CaZrPt [F-43m, #216]
functional: PBEsol
E_f: -0.38 eV per atom

CsRbLi2Cl4 [P4mm]
functional: r²SCAN+rVV10
E_f: -2.21 eV per atom

Li2Ca2(CO3)3 [R3, #146]
functional: PBEsol
E_f: -2.17 eV per atom

Na2Pt2B [Pbam, #55]
functional: r²SCAN
E_f: -0.44 eV per atom

Ba2SiH6 [P3m1]
functional: r²SCAN
E_f: -0.42 eV per atom

NaLiPdSe2 [Cmc21]
functional: r²SCAN
E_f: -0.94 eV per atom

NaS [Pmm2]
functional: r²SCAN
E_f: -0.88 eV per atom
lab value: Na2S2 (β, P-62m): formation enthalpy = -397.06 kJ/mol, or -1.0288 eV/atom (single crystal, 298.15 K)

BiBO3 [Cc, #9]
functional: r²SCAN
E_f: -1.98 eV per atom